Computed values

r2SCAN+rVV10 predicts that S [P3221, #154] has a highest phonon frequency of 505 cm-1, a mean phonon frequency of 233 cm-1, a Debye temperature of the mean phonon frequency of 448 K, a widest phonon gap of 75 cm-1, a zero point energy of 43.4 meV/atom and an isochoric specific heat at 298 K of 0.678 J/(g K). In experiments on S (Fddd), the Debye temperature is 180 K (calorimetric, from specific heat between 1/2 and 3/4 of the Debye temperature).